Simulation summary

adsorbate-free wurtzite-type ZnO(10$\bar{1}$0), surface Zn atom (bonded to 3 O, and to 2 O of the adsorbate; level with the adsorbate-free surface's top heavy atom) beside reacted acetylacetone (enol) (split into C5H7O2 (on Zn) and H (on O)), surface concentration Γ = 0.75 nm⁻²
functional: r2SCAN ΔSCF on r2SCAN+rVV10 geometries
remark: its calibration, in a metal, may not carry over; other products may be lower
core-level Zn 2p3/2 binding energy (from the vacuum level of the adsorbate-free surface, calibrated to one measured line): 1026.47 eV